Calculated properties

Task: estimate the optB88-vdW//r²SCAN+rVV10 result for the reaction Ru(EtCp)* + H2 → RuH(EtCp)* + H* (with that H on an atom that held the fragment) on amorphous HfO2 with 6.7 OH per nm², carrying the product of O-H* + Ru(EtCp)(dmpd) → O-Ru(EtCp)* + Hdmpd (1.19 nm² cell) (remark: not checked against measurements; an approximate top, which may be no true saddle; one patch of a glass that a learned potential made; the reference surface relaxed to a lower form).
Answer: ΔE‡ relative to the separated reactants 0.47 eV

Q: What does r²SCAN+rVV10 give for the reaction [C4H4N]* + Mo(CO)6 → [C4H4N]Mo(CO)5* + CO at a full inhibitor layer of pyrrole (bound by pyrrole → C4H4N* + ½ H2; 3.9 per nm²) on bare TiN(100) slab (surface cell area 1.78 nm²) (remark: not checked against measurements; an unconfirmed saddle)?
A: The ΔE‡ relative to the separated reactants is 0.60 eV and the activation barrier relative to the adsorbed state is 1.27 eV.

Task: estimate the optB88-vdW//r²SCAN+rVV10 result for the reaction Si(OH)(OtBu)3 → C12H27O4Si* + H* (by O-H scission; Si(OH)(OtBu)3 = tris(tert-butoxy)(hydroxy)silane) at a full inhibitor layer of butanethiol (bound by BuSH → C4H9S* + ½ H2; 6.1 per nm²), less one molecule per cell, on Cu(111) (clean surface) (surface cell area 1.48 nm²) (remark: not checked against measurements; a surface atom is drawn up, over an unknown barrier; from a constrained structure, not a true saddle; the inhibitors move aside, over an unknown barrier).
Answer: ΔE‡ relative to the separated reactants 2.01 eV, activation barrier relative to the adsorbed state 2.90 eV and transition-state destabilization by the inhibitor (positive if raised), inhibited minus uninhibited surface at their respective best sites 2.22 eV

Task: estimate the r²SCAN+rVV10 result for the reaction [C4H9S]* + HfCl4 → Cl* + [C4H9S]HfCl3 at a full inhibitor layer of butanethiol (bound by BuSH → C4H9S* + ½ H2; 5.7 per nm²) on Ir(111) (clean surface) (surface cell area 1.59 nm²) (remark: not checked against measurements; the top may be a constrained point on the way into the layer).
Answer: ΔE‡ relative to the separated reactants 2.40 eV